DFT results

Nb(NMe2)5 adsorbed on α-cristobalite SiO2(101) with 4.9 single silanols per nm², molecular adsorption, coverage 0.61 nm⁻² by r2SCAN+rVV10 => shortest O-H···N hydrogen bond length, from surface H to acceptor N 1.78 Å, largest change in Nb-N bond length on adsorption 0.090 Å, largest change in C-N bond length on adsorption 0.022 Å